When ScIrPdGa (space group No. 216) is calculated with r2SCAN, the occupation n_3d per Sc atom is 1.8, the Sc 3d-band center vs. E$_F$ (occupied states) is -3.06 eV, the occupation n_5d per Ir atom is 8.1, the Ir 5d-band center vs. E$_F$ (occupied states) is -2.87 eV, the occupation n_4d per Pd atom is 9.3 and the Pd 4d-band center vs. E$_F$ (occupied states) is -3.80 eV. We ran r2SCAN on ZrFe5 (space group P6/mmm) and found that its occupation n_4d per Zr atom is 3.1, its Zr 4d-band center vs. E$_F$ (occupied states) is -2.33 eV, its occupation n_3d per Fe atom is 6.8 and its Fe 3d-band center vs. E$_F$ (occupied states) is -2.44 eV.